HSE06//r2SCAN+rVV10 gives bare a-InGaZnO<sub>4</sub> (cell area 1.16 nm²) (remark: one patch of a glass that a learned potential made) an E<sub>v</sub> of the slab's upper half relative to E<sub>vac</sub> of -8.01 eV and a CBM of the slab's upper half vs. vacuum of -4.99 eV.
r2SCAN on r2SCAN+rVV10 geometries gives an O atom (in C12H15HfO; bonded to H and Hf; accepting 2 H bonds from O) of the adsorbed product of the step O-Hf(MeCp)2(OMe)* + H2O + H2O → O-Hf(MeCp)2(OH)* + MeOH + H2O (earlier: Hf(MeCp)2Me(OMe) binds at O-H and loses Me as CH4) on SiO<sub>2</sub>(101) (α-cristobalite, single SiOH: 4.9 nm⁻²) (at a coverage of 0.61/nm²) (remark: the product may have lower forms) a Q<sub>Bader</sub> of O (ground state) of -1.28 e, a Bader charge on core-ionised O, counting the hole's positive charge of -0.98 e and a gain in QTAIM electron population of the adsorbate due to the core hole (exaggerates the charge transfer) of 0.13.
ωB97M-V//r2SCAN+rVV10 gives SiH3(NMe2) adsorbed on bare bixbyite In2O3(111) (non-dissociative adsorption, θ = 0.56 nm⁻²) (remark: not checked against measurements; partly dissociated, with a bond stretched by over 18%; at best metastable, as a reacted form is lower in r2SCAN+rVV10) an adsorption energy, negative when adsorption is favourable of -1.60 eV.
r2SCAN with HSE06 band edges gives In on Zr's site in ZrO2 (space group P42/nmc) (with the pure elements as reservoirs) (remark: not checked against measurements) a formation energy (E<sub>F</sub> = E<sub>g</sub>/2) of 6.22 eV and a favoured charge state with the Fermi energy at the middle of the band gap of -1 e.
r2SCAN+rVV10 gives the reaction Ru(tmm)(CO)3 → C7H5O3Ru* + H* (by C-H scission; Ru(tmm)(CO)3 = tricarbonyl(trimethylenemethane)ruthenium) at a full inhibitor layer of 2,2,6,6-tetramethyl-3,5-heptanedione (enol) (bound by Hthd → C11H19O2* + ½ H2; 1.9 per nm²) on bare Ru(0001) surface (supercell area of 1.57 nm²) (remark: an unconfirmed saddle; the inhibitors move aside, over an unknown barrier) a Bader net atomic charge of the reacting Ru at the saddle point of 0.11 e, a Bader net atomic charge of the reacting C at the saddle point of -0.37 e and a Bader net atomic charge of the reacting H at the saddle point of -0.03 e.
PBEsol predicts that interstitial copper (Cu<sub>i</sub>) diffusion in α-alumina (path: the lowest for long-range travel within one plane, charge +1) (remark: not checked against measurements) has a minimum eigenvalue of ΔP<sub>ij</sub> = P<sub>ij</sub>(saddle) − ⟨P<sub>ij</sub>(ground state)⟩, averaged over orientations, P being the elastic dipole tensor (positive for expansion) of 2.0 eV, a ΔP<sub>2</sub> (ΔP<sub>1</sub> ≤ ΔP<sub>2</sub> ≤ ΔP<sub>3</sub>), principal values of the saddle-point elastic dipole minus the orientation-averaged ground-state dipole, positive = expansive of 4.9 eV and a largest principal value of the saddle-point elastic dipole tensor relative to the orientationally averaged ground-state dipole tensor (positive for lattice expansion) of 11.0 eV.
r²SCAN predicts that interstitial P at the Σ7 (321)[-111] symmetric tilt grain boundary in bcc W (coverage of 1 P per 0.38 nm² of grain boundary, strained in tension perpendicular to the boundary at 0 K without Poisson contraction, 60-site bicrystal supercell with a smallest lateral dimension of 5.5 Å and boundaries separated by 13 Å) (remark: not checked against measurements; too small to tell from the scatter between runs) has a segregation-induced change in ideal GB tensile strength relative to the clean GB of -7.6 %.
r2SCAN+rVV10 gives a gain peak (mostly the Ge-H stretch of GeH bonded to Ge and two Si) in the infrared difference spectrum (after less before, reacting groups only, field normal to the surface, 20 cm-1 line width) of the step AsH3(g) → AsH2* + H* (at the two atoms of one dimer (bare Ge and bare Ge)) on H/Si(001)-(2×1) (fully covered apart from the reacting sites) (simulation cell of 2.4 nm²) (remark: the product may have lower forms) a ν̃_harm of 2062 cm-1.